{"formula": "sigma-9 (114)[1-10] symmetric tilt grain boundary in bcc Mo containing Se", "case": "solute swapped for a Mo atom 1.5 Å from the plane of the boundary, one per 0.84 nm² of boundary area", "xc": "r2SCAN", "remark": "this method missed its lab check", "segregation energy from a substitutional site in bulk Mo (negative if bound) [eV]": -1.34}